First-principles data

Compound, Space group, System, Functional, Remark, Result
amorphous SiO2 with 4.1 OH per nm², -, "band of the wag of SiH2 bonded to I and O (one mode per cell) at the reacting site after the step O-H* + SiH2I2 → O-SiH2I* + HI, 1.5 nm² cell", r2SCAN+rVV10, "such values missed their lab check in r2SCAN+rVV10; one small patch, and a learned potential made the glass; the product may have lower forms", harmonic wavenumber 868 cm-1
hafnium(IV) oxide, Pca21, "complex formed by a H interstitial defect and O-site C (H_{i}–C_{O}), charge -1, at a 4-fold site of O, C1 symmetry, local vibrational mode: the 2nd highest of 3, a bend or wag of H across its bond to C", PBEsol at r2SCAN's lattice, -, harmonic wavenumber 1006 cm-1
alpha-aluminum(III) oxide, R-3c, "complex formed by an O self-interstitial and Al-site C (O_{i}–C_{Al}), charge +2, C1 symmetry, local vibrational mode: the 2nd highest of 5", HSE06 at r2SCAN's lattice, "its lab check passed, but had no case like this", harmonic wavenumber 1149 cm-1
wurtzite zinc monoxide, P63mc, "complex formed by Zn-site Sn and O-site S (SnZn–SO), charge +2, C3v symmetry, local vibrational mode: the highest of 2 found about its light atoms, mainly a stretch of Sn-S, in a phonon gap", r²SCAN, "its lab check passed, but had no case like this; further local modes may be missing", harmonic wavenumber 341 cm-1; harmonic wavenumber (³⁴S in place of ³²S at the defect's S) 335 cm-1
β-Si3N4(0001) with 6.0 NH2/nm² and 6.0 NH/nm², -, "band of the rock of NH2 bonded to two Si (one mode per cell) at the reacting site after the step N-H* + MoF6 → N-MoF5* + HF, A_cell = 1.5 nm²", rev-vdW-DF2, "such values missed their lab check in r2SCAN+rVV10; the product may have lower forms; less sure, as it couples to atoms that were held", harmonic wavenumber 767 cm-1
dimerized Si(100)-(2×1) slab with one Si–NH2 and one Si–H bond per dimer (all Si–NH2 on the same side of the row), -, "band of the antisymmetric deformation of CH3 bonded to Si (6 modes per cell) at the reacting site after the step N-H* + SiMe3(NMe2) → N-SiMe3* + HNMe2, A_cell = 1.2 nm²", r2SCAN+rVV10, the product may have lower forms, harmonic wavenumber (intensity-weighted mean) 1441 cm-1; harmonic wavenumber with D in place of H 1041 cm-1
Ge(001)-(2×1) surface terminated with hydrogen except at the reaction site, -, "band of the Ge-H stretch of GeH bonded to two Ge (one mode per cell) at the reacting site after the step GeH3* → GeH* + H2(g) (at the two atoms of one dimer (Ge-GeH3 and Ge-H)), A_cell = 2.6 nm²", rev-vdW-DF2, the product may have lower forms, harmonic wavenumber 1710 cm-1
monoclinic zirconium(IV) oxide, P21/c, "complex formed by Zr-site Nb and O-site C (NbZr–CO), charge -1, at a 4-fold site of O, C1 symmetry, local vibrational mode: the only one, mainly a stretch of Nb-C", PBEsol at r2SCAN's lattice, "its lab check passed, but had no case like this", harmonic wavenumber 856 cm-1
indium gallium zinc oxide, P2/m, "complex formed by a vacant O site and Ga-site Al (VO–AlGa), Ga and Zn ordered in rows, charge +2, C1 symmetry, local vibrational mode: the 3rd highest of 4, mostly of atoms other than the defect's Al", r²SCAN, "its lab check passed, but had no case like this; the structure may be metastable in r2SCAN; may lie within the host's longitudinal optical band", harmonic wavenumber 734 cm-1
4H-carborundum, P63mc, "complex formed by Si-site Ti and C on the Si site (TiSi–CSi), 4H polytype, charge 0, C1 symmetry, local vibrational mode: the 2nd highest of 5 found about its light atoms, mostly of atoms other than the defect's C, in a phonon gap", RPBE at r2SCAN's lattice, "its lab check passed, but had no case like this; the defect has a further local mode, which wasn't calculated", harmonic wavenumber 700 cm-1
AlN(0001) with OH and H2O coadsorbed in a 3:1 ratio and occupying all top-layer Al sites, -, "band of the bend of OH bonded to Al (mixed with the Al-O stretch of OH bonded to Al; torsion of OH2 bonded to Al; the lower in wavenumber of 2 such; 7 modes per cell), A_cell = 1.0 nm²", r2SCAN+rVV10, the slab has an unscreened polarization field; noisy force constants, harmonic wavenumber (intensity-weighted mean) 803 cm-1; harmonic wavenumber with D in place of H 634 cm-1
gaseous GaH2Br⁻, -, "doublet, anion of: bromodihydridogallium", ωB97X-D3(BJ), -, harmonic wavenumber (mode 1 of 6 in ascending order) 215 cm-1; harmonic wavenumber (mode 2 of 6 in ascending order) 487 cm-1; harmonic wavenumber (mode 3 of 6 in ascending order) 586 cm-1; harmonic wavenumber (mode 4 of 6 in ascending order) 716 cm-1; harmonic wavenumber (mode 5 of 6 in ascending order) 1746 cm-1; harmonic wavenumber (mode 6 of 6 in ascending order) 1755 cm-1
gaseous CFCl2, -, name: dichlorofluoromethyl radical, ωB97X-D3(BJ), -, harmonic wavenumber (mode 1 of 6 in ascending order) 288 cm-1; harmonic wavenumber (mode 2 of 6 in ascending order) 388 cm-1; harmonic wavenumber (mode 3 of 6 in ascending order) 458 cm-1; harmonic wavenumber (mode 4 of 6 in ascending order) 620 cm-1; harmonic wavenumber (mode 5 of 6 in ascending order) 963 cm-1; harmonic wavenumber (mode 6 of 6 in ascending order) 1198 cm-1
monoclinic gallium sesquioxide, -, "complex formed by a vacant Ga site and O-site N (VGa–NO), charge +4, at a 4-fold site of Ga and a 4-fold site of O, C1 but nearly Cs symmetry, local vibrational mode: the 2nd highest of 3", PBEsol at r2SCAN's lattice, "its lab check passed, but had no case like this", harmonic wavenumber 1324 cm-1
cubic Y2O3, Ia-3, "N on O's site, charge -1, C1 symmetry, local vibrational mode: the only one", HSE06 at r2SCAN's lattice, "its lab check passed, but had no case like this", harmonic wavenumber 657 cm-1
wurtzite GaN, P63mc, "F on N's site next to interstitial H, charge +1, C1 symmetry, local vibrational mode: the 2nd highest of 4", r²SCAN, -, "harmonic wavenumber 1053 cm-1; harmonic wavenumber (72-site cell, one k-point) 1050 cm-1; harmonic wavenumber (D in place of the defect's H) 781 cm-1"